Compound & Space group & System & Method & Remark & E_f [eV] \\
\hline
GaAlAs2 & Pm & neutral Ga interstitial, 48-atom cell, from the pure elements & DFT-LDA & doubtful: it includes the strain energy of another functional's geometry & 2.40 \\
HfPdZn₂ & #216 & neutral vacant zinc site (Va_Zn) (next to 4 Hf and 4 Zn), relative to the pure elements, supercell of 32 atoms & PET-OMAD-S (machine-learned potential) & - & 0.62 \\
RbCaVCl₆ & #149 & neutral calcium interstitial (Caᵢ), relative to the pure elements, supercell of 27 atoms & LAK & doubtful: it includes the strain energy of another functional's geometry & -5.84 \\
Hf₃GaN₂ & #194 & neutral boron interstitial (Bᵢ), relative to the pure elements, supercell of 48 atoms & DFT-LDA & doubtful: it includes the strain energy of another functional's geometry & 0.24 \\